Co3P2O8 in Cmce / PBEsol / magnetization M 0.69 μB/atom
intermetallic RhCoNi2Al4 in Amm2 / HSE06 / magnetization M 0.17 μB/atom
intermetallic Fe3Cd in Pm-3n / r2SCAN / magnetization M 2.05 μB/atom
intermetallic GdCdGa in P63/mmc / r2SCAN / magnetization M 2.50 μB/atom
iron bismuth niobium oxide Fe2BiNbO6 in R3 / mBJ / magnetization M 0.80 μB/atom
intermetallic IrNiPd4 in Amm2 / r2SCAN / magnetization M 0.49 μB/atom
intermetallic Nb2CoIrPt8 in P-4m2 / OFR2 / magnetization M 0.16 μB/atom
vanadium tin platinum sulfide VSn2PtS8 in P2/m / SCAN+rVV10 / magnetization M 0.08 μB/atom
iron lead germanide FePbGe in P4/mbm / rSCAN / magnetization M 0.84 μB/atom
manganese nickel molybdenum oxide Mn2NiMoO6 in R3, external pressure of 8 GPa / r2SCAN (remark: doubtful) / magnetization M 0.80 μB/atom
barium calcium ruthenium selenide Ba2CaRuSe6 in I4/m, (001) in-plane biaxial strain of +2.4% / SOGGA / magnetization M 0.11 μB/atom
NiAg in Pmma, spins alternating (100) planes / PBEsol (remark: doubtful) / magnetization M 0.13 μB/atom